Simulation summary

the ruthenium(0001)–orthorhombic perovskite-type lanthanum scandate (010) interface was studied in r²SCAN+rVV10, where its interface spacing equals 1.59 Å.
Within LAK, lithium fluoride (LiF) (space group Fm-3m, no. 225) is found to have a bulk elastic modulus of 78 GPa. In the lab, LiF (Fm-3m) shows a bulk modulus of 69.8 GPa (rocksalt, low-temperature limit).